Computed values

InSbS3 (#62); r2SCAN+rVV10 and r2SCAN; electron Fröhlich coupling constant 1.48; stabilisation energy of the electron polaron 39 meV; polaron-renormalized electron effective mass 0.68 m₀; average longitudinal optical (LO) phonon energy 26 meV
ordered W0.25Mo0.75Se2 (#187); r2SCAN+rVV10 and r2SCAN; electron Fröhlich coupling constant 0.024; stabilisation energy of the electron polaron 0.85 meV; polaron-renormalized electron effective mass 0.61 m₀; average longitudinal optical (LO) phonon energy 36 meV
Pb2OF2 (#137); r2SCAN; electron Fröhlich coupling constant 2.87; stabilisation energy of the electron polaron 117 meV; polaron-renormalized electron effective mass 0.97 m₀; average longitudinal optical (LO) phonon energy 39 meV
AsS2 (#4); r2SCAN+rVV10 and r2SCAN; electron Fröhlich coupling constant 0.775; stabilisation energy of the electron polaron 21 meV; polaron-renormalized electron effective mass 0.73 m₀; valence-band Fröhlich constant 0.899; binding energy of the hole polaron 24 meV; m_pol (holes) 1.1 m₀
3R-WS2; r2SCAN+rVV10 and r2SCAN; electron Fröhlich coupling constant 0.002; stabilisation energy of the electron polaron 0.11 meV; polaron-renormalized electron effective mass 0.58 m₀; valence-band Fröhlich constant 0.003; binding energy of the hole polaron 0.12 meV; m_pol (holes) 0.66 m₀
BiSr3NaO6 (#167); r2SCAN; electron Fröhlich coupling constant 2.25; stabilisation energy of the electron polaron 123 meV; polaron-renormalized electron effective mass 0.76 m₀; valence-band Fröhlich constant 5.18; binding energy of the hole polaron 296 meV; average longitudinal optical (LO) phonon energy 53 meV
CaHfSi2O7 (C2); r2SCAN; electron Fröhlich coupling constant 2.88; stabilisation energy of the electron polaron 194 meV; polaron-renormalized electron effective mass 1.2 m₀; average longitudinal optical (LO) phonon energy 64 meV
NaGe2N3 (#36); r2SCAN; electron Fröhlich coupling constant 0.726; stabilisation energy of the electron polaron 60 meV; polaron-renormalized electron effective mass 0.32 m₀; valence-band Fröhlich constant 2.26; binding energy of the hole polaron 191 meV; m_pol (holes) 4.1 m₀
HfBa2P2N6 (#166); r2SCAN; electron Fröhlich coupling constant 1.84; stabilisation energy of the electron polaron 104 meV; polaron-renormalized electron effective mass 1.0 m₀; valence-band Fröhlich constant 2.04; binding energy of the hole polaron 115 meV; m_pol (holes) 1.2 m₀
InLuBa2Se5 (#36); r2SCAN+rVV10 and r2SCAN; electron Fröhlich coupling constant 1.15; stabilisation energy of the electron polaron 25 meV; polaron-renormalized electron effective mass 0.31 m₀; valence-band Fröhlich constant 2.13; binding energy of the hole polaron 46 meV; m_pol (holes) 1.4 m₀
InGaAs2 (I-42d); r2SCAN+rVV10 and r2SCAN; electron Fröhlich coupling constant 0.052; stabilisation energy of the electron polaron 1.6 meV; polaron-renormalized electron effective mass 0.033 m₀; valence-band Fröhlich constant 0.177; binding energy of the hole polaron 5.5 meV; average longitudinal optical (LO) phonon energy 31 meV
SnBrCl (#62); r2SCAN+rVV10 and r2SCAN; electron Fröhlich coupling constant 4.07; stabilisation energy of the electron polaron 86 meV; average longitudinal optical (LO) phonon energy 20 meV